formula & symmetry & theory & shear modulus G [GPa] & elastic modulus (E) [GPa] \\
\hline
NaLi$_5$Ni$_6$Sn$_6$ & P2$_1$/m, No. 11 & DFT-r2SCAN & 29 & 77 \\
HfPO3N & P41 & DFT-r2SCAN & 107 & 278 \\
Ti$_4$Hg$_2$C$_3$ & P-3m1, No. 164 & DFT-r2SCAN & 70 & 182 \\
Li$_2$Si$_4$O$_9$ & Ccc2, No. 37 & DFT-r2SCAN & 43 & 105 \\
ZnSc$_4$Hf(AsO$_4$)$_6$ & Imm2, No. 44 & DFT-r2SCAN & 73 & 190 \\
NaCaScWO$_6$ & P2$_1$, No. 4 & r2SCAN+U & 88 & 219 \\
Sr$_9$Y$_2$Bi$_2$Se$_9$ & C2/m, No. 12 & DFT-r2SCAN & 31 & 75 \\
NbO(PO$_4$) & P2$_1$2$_1$2$_1$, No. 19 & DFT-r2SCAN & 58 & 129 \\